Task: estimate the HSE (33% exact exchange) defect energies in mass action result for lithium-doped ZnTe containing 20 mol% MgTe, with a dopant concentration of 10^18 cm⁻³, after growth in 10^−1 bar of hydrogen at 800 °C and anion share 1 followed by annealing at 500 °C.
Answer: log10 of the hole concentration in cm⁻³ 17.74

Task: estimate the HSE (33% exact exchange) defect energies in mass action result for GaSb, doped with 10^20.3 cm⁻³ Be, grown at 680 °C with anion share 0.8.
Answer: log10 of the hole concentration in cm⁻³ 20.30, log₁₀ of the solute saturation concentration in cm⁻³ 20.18 and dopant chemical potential relative to saturation 0.0736 eV